According to LAK on r²SCAN geometries, substitutionally Ga-doped MgZnO₂ (Pmc21), Ga_Zn on 3.12% of the Zn sites, 6.6×10²⁰ cm⁻³ (ordered alloy, neutral dopants in a periodic supercell, undoped r2SCAN lattice parameters, without SOC) (remark: the same calculation in HSE06 missed its lab check) has a calculated change in the gap between the host-like VBM and CBM on doping of -0.053 eV.

According to DFT (r2SCAN), GaSb (F-43m) with 6.25% of the Ga atoms replaced by Ge (1.1×10²¹ cm⁻³) (periodic impurity array (q = 0), undoped r2SCAN+rVV10 latt. params., w/o SOC) (remark: the same calculation in HSE06 missed its lab check) has a calculated change in the gap between the host-like VBM and CBM on doping of -0.207 eV.

According to HSE06 on r²SCAN geometries, GaP (F-43m) with Si on 3.12% of the Ga sites (7.7×10²⁰ cm⁻³) (periodic array of neutral dopants, at the undoped r2SCAN lattice, no spin-orbit coupling) (remark: this method missed its lab check) has a calculated change in the gap between the host-like VBM and CBM on doping of -0.063 eV.

At the DFT (r2SCAN) level, α-Ga2O3 (R-3c) with H on 2.08% of the O sites (1.3×10²¹ cm⁻³) (periodic array of neutral dopants, at the undoped r2SCAN lattice, no spin-orbit coupling) (remark: the same calculation in HSE06 missed its lab check) shows a calculated change in the gap between the host-like VBM and CBM on doping of 0.189 eV.